crystal; symmetry; system; theory; remark; result
monoclinic O5 Sc6; C2/m; -; DFT-r2SCAN; -; "modulus of elasticity in shear 84 GPa; tensile modulus 216 GPa"
rhombohedral In3 Se1; R-3m; -; r2SCAN+rVV10; -; formation energy -0.3 eV atom⁻¹
orthorhombic O3 Sc1 V1; Ibca; -; r2SCAN+U+rVV10; the magnetic order is undecided; "maximum on-site magnetic moment 1.55 μ_B; magnetic polarization J 0.42 T; energy by which FM order is favored over the best competing order 0.0 meV per magnetic atom"
Sc2Au2Sn; P4/mbm; (110) surface; DFT-r2SCAN; -; E_surf 1.2 J/m2
Pd5Au2Sn; I4/mmm; -; the RPA on formation and cohesion (on r2SCAN's orbitals); from white Sn; RPA formation energy -0.361 eV atom⁻¹
rhombohedral C2 Nb1 U1; R-3m; -; DFT-r2SCAN; -; "modulus of elasticity in shear 140 GPa; tensile modulus 346 GPa"
rhombohedral As1 In1 Se1 Zn1; R3m; -; r2SCAN+rVV10; -; "modulus of elasticity in shear 28 GPa; tensile modulus 72 GPa"
monoclinic O11 Se2 V2; C2/c; -; DFT-HSE06; -; theoretical band-gap energy 3.8 eV
Mg9Si5; P63/m; (11-20) surface; DFT-r2SCAN; -; work function Φ 2.7 eV
Co7NiSi16; Fm-3m; -; DFT-r2SCAN; -; net magnetic moment μ 0.0 μ_B/atom
rhombohedral Ca3 Fe1 O6 Rh1; R-3c; -; DFT-r2SCAN; -; "maximum on-site magnetic moment 3.84 μ_B; magnetic polarization J 0.00 T; energy by which FM order is favored over the best competing order -2 meV per magnetic atom"
monoclinic Ni(NH3)2C2O4; C2/m; -; r2SCAN+rVV10; -; formation energy -0.8 eV atom⁻¹
monoclinic As5 Te1 Y6; C2/m; -; DFT-r2SCAN; -; incompressibility 79 GPa
orthorhombic Bi1 Hf1; Cmcm; -; r2SCAN+rVV10; -; formation energy -0.3 eV atom⁻¹
orthorhombic Fe6 Ga6 Hf1; Immm; (010) surface plane; DFT-r2SCAN; -; E_surf 1.7 J/m2
rhombohedral silicon arsenide (SiAs); R3m; -; DFT-r2SCAN; -; incompressibility 28 GPa